SiH3OCH(CH2N(CH3)2)(CH3)/Cu(111) was studied in rev-vdW-DF2 (remark: some starts fell apart, so it may be short-lived), where its change in zero-point energy upon adsorption equals -0.05 eV, its total net Bader charge summed over the adsorbate atoms equals 0.08 e, its ΔWF on adsorption, 0.9 nm² per adsorbate equals -0.21 eV and its largest harmonic frequency of the adsorbed species equals 3039 cm⁻¹.
Within rev-vdW-DF2, cyclo[CH(SiCl3)CHCHCHCH] adsorbed on Sc/Si-terminated ScSi(010) (axes c < a < b) (remark: some starts fell apart, so it may be short-lived) is found to have a change in zero-point energy upon adsorption of -0.11 eV, a total net Bader charge summed over the adsorbate atoms of -1.19 e, a ΔWF on adsorption, 1.16 nm² per adsorbate of 0.30 eV and a largest harmonic frequency of the adsorbed species of 3141 cm⁻¹.
Within rev-vdW-DF2, BH2OC(CF3)(CHC(CF3)(O)) adsorbed on the Ir (211) facet (remark: a bond is so stretched that an adsorbate may be little more than its pieces; some starts fell apart, so it may be short-lived) is found to have a change in zero-point energy upon adsorption of -0.12 eV, a total net Bader charge summed over the adsorbate atoms of -0.29 e, a ΔWF on adsorption, 1.82 nm² per adsorbate of 0.14 eV and a largest harmonic frequency of the adsorbed species of 3035 cm⁻¹.
adsorbed MoBr4 on Mo(321) was studied in rev-vdW-DF2, where its change in zero-point energy upon adsorption equals 0.01 eV, its total net Bader charge summed over the adsorbate atoms equals -1.54 e, its ΔWF on adsorption, 1.11 nm² per adsorbate equals -0.10 eV and its largest harmonic frequency of the adsorbed species equals 189 cm⁻¹.
Within rev-vdW-DF2, Al(CH3)2Br adsorbed on Al-terminated γ-TiAl(110) is found to have a change in zero-point energy upon adsorption of 0.01 eV, a total net Bader charge summed over the adsorbate atoms of -1.10 e, a ΔWF on adsorption, 1.37 nm² per adsorbate of 0.17 eV and a largest harmonic frequency of the adsorbed species of 3010 cm⁻¹.
Within rev-vdW-DF2, Al(C2H5)3 on the Al/Co-terminated (110) surface of CoAl (remark: some starts fell apart, so it may be short-lived) is found to have a change in zero-point energy upon adsorption of 0.01 eV, a total net Bader charge summed over the adsorbate atoms of 0.14 e, a ΔWF on adsorption, 0.91 nm² per adsorbate of -0.33 eV and a largest harmonic frequency of the adsorbed species of 2995 cm⁻¹.
SiI3OC(CH3)(CHC(CH3)(O)) adsorbed on the silicon-terminated (011) surface of PtSi (indexed with b < a < c) was studied in rev-vdW-DF2 (remark: a lower, chelated state may have been missed), where its change in zero-point energy upon adsorption equals 0 eV, its total net Bader charge summed over the adsorbate atoms equals -1.32 e, its ΔWF on adsorption, 1.58 nm² per adsorbate equals -0.36 eV and its largest harmonic frequency of the adsorbed species equals 3069 cm⁻¹.
SiCl3F on the Ni/Si-terminated (111) surface of NiSi was studied in rev-vdW-DF2, where its change in zero-point energy upon adsorption equals 0.02 eV, its total net Bader charge summed over the adsorbate atoms equals -0.04 e, its ΔWF on adsorption, 1.16 nm² per adsorbate equals 0.03 eV and its largest harmonic frequency of the adsorbed species equals 899 cm⁻¹.
SiH3F adsorbed on Si-terminated MnP-type RhSi(011) (axes b < a < c) was studied in rev-vdW-DF2 (remark: some starts fell apart, so it may be short-lived), where its change in zero-point energy upon adsorption equals -0.01 eV, its total net Bader charge summed over the adsorbate atoms equals -0.11 e, its ΔWF on adsorption, 1.58 nm² per adsorbate equals -0.05 eV and its largest harmonic frequency of the adsorbed species equals 2163 cm⁻¹.
Within rev-vdW-DF2, adsorbed CH3CN on Ni(111) is found to have a change in zero-point energy upon adsorption of 0.02 eV, a total net Bader charge summed over the adsorbate atoms of -0.68 e, a ΔWF on adsorption, 0.85 nm² per adsorbate of -0.61 eV and a largest harmonic frequency of the adsorbed species of 3036 cm⁻¹.
HCN adsorbed on Si-terminated Mo5Si3(110) was studied in rev-vdW-DF2, where its change in zero-point energy upon adsorption equals 0.05 eV, its total net Bader charge summed over the adsorbate atoms equals -1.46 e, its ΔWF on adsorption, 1.01 nm² per adsorbate equals -0.18 eV and its largest harmonic frequency of the adsorbed species equals 3058 cm⁻¹.
Within rev-vdW-DF2, SiCl3I on Si-terminated C54-TiSi2(111) is found to have a change in zero-point energy upon adsorption of 0.02 eV, a total net Bader charge summed over the adsorbate atoms of -0.04 e, a ΔWF on adsorption, 1.36 nm² per adsorbate of -0.02 eV and a largest harmonic frequency of the adsorbed species of 577 cm⁻¹.